GaO6ScZn3 (R3m, #160), neutral V(O) center (site 1 of 6), 33 atoms/cell by DFT-LDA => theoretical widest band gap in the vicinity of the Fermi level 1.813 eV, theoretical energy separation between the highest filled and lowest empty states 1.813 eV
HgSTe4Zn4 (R3m, #160) by PET-OMat-S (machine-learned potential) (remark: without LO-TO splitting) => highest phonon wavenumber at q = 0 (without LO–TO splitting) 286 cm⁻¹
Ca4N2Pd (Cmcm, #63), La(Ca) center (4-fold site), sublattice concentration 1/16 by DFT (PBEsol) => theoretical widest band gap in the vicinity of the Fermi level 0.364 eV, theoretical energy separation between the highest filled and lowest empty states 0.000 eV
Al4InP4Sb (R3m, #160), neutral In(Al) center (site 4 of 4), 40 atoms/cell by hybrid DFT (HSE06) => theoretical widest band gap in the vicinity of the Fermi level 0.963 eV, theoretical energy separation between the highest filled and lowest empty states 0.963 eV
AsC2GeZr4 (11-20) surface (P-6m2, #187), 8.4-Å-thick slab by DFT (r2SCAN) => surface formation energy 1.95 J/m2
Co2Ni8Pt (001) surface (C2/m, #12), 16.1-Å-thick slab by DFT (PBEsol) => electronic density of states near the Fermi level (within about 0.2 eV) 1.226 states/eV per atom, degree of spin polarisation around EF -73.20 %, largest atomic spin magnetic moment 2.000 Bohr magnetons
O4RuTa (I4_1md, #109) by r²SCAN+rVV10 => magnetization M 0.17 μ_B/atom
C5Ta2Ti3 (Immm, #71) by r²SCAN+D3(BJ)-ATM => V/N 10.5 Å^3/atom